First-principles data

When Cr1 N2 Ti1 W2 [P4mm] is calculated with MACE-MPA-0 (machine-learned potential) (remark: without LO-TO splitting), the maximum zone-center phonon frequency (no LO-TO splitting) is 554 1/cm.